Task: estimate the r²SCAN result for CuAu7Ag2 (C2).
Answer: mean interatomic distance between gold and its 12 nearest neighbouring atoms 2.883 Å and mean interatomic distance between copper and its 12 nearest neighbouring atoms 2.865 Å